pyrochlore Y2Hf2O7 (Fd-3m), (211) surface, ending in half a plane of YHfO over O, from the bulk band edges; r²SCAN; ionization energy: 5.16 eV
orthoferrite YFeO3 (100), outermost layer 2 O, subsurface Y; r²SCAN+U; surface energy: 1.37 J/m2
BaMg5As4 (#164), La replacing Ba, optimal growth conditions for forming the defect; r²SCAN with HSE06 band edges; formation energy with Fermi level at valence band top (charge +1): -1.12 eV; formation energy with Fermi level at valence band top (charge 0): 0.24 eV
Mg3WO6 (21-34) (#148), outermost layer MgO, subsurface MgO2 and MgW2O5; r²SCAN; filled surface states above valence top: 1.58 eV; empty surface states below conduction bottom: 0.27 eV; tensile surface stress averaged over directions: 1.0 N/m
Sr2Rh4Sn3Sb (101) (#115), outermost layer a half layer of Sr, subsurface RhSn; r²SCAN; work function: 3.10 eV
Lu2CoAl3 (10-11) (#194), outermost layer a half layer of Lu, subsurface Al; r²SCAN; work function: 4.06 eV
rutile GeO2, complex of F replacing O and Sb replacing Ge; HSE (remark: shallow levels aren't counted); highest stable charge: 2 e; lowest stable charge: 0 e
ZnGeAsP (#9), Sb replacing Ge; r²SCAN with HSE06 band edges; zero phonon line (hole capture at charge 0): 1.24 eV; relaxation energy (hole capture at charge 0): 0.21 eV; mean phonon energy (hole capture at charge 0): 28 meV; lower bound on the Huang Rhys factor (hole capture at charge 0): 7.6; classical barrier to nonradiative capture (hole capture at charge 0): 1.24 eV; emission peak if radiative (hole capture at charge 0): 1.02 eV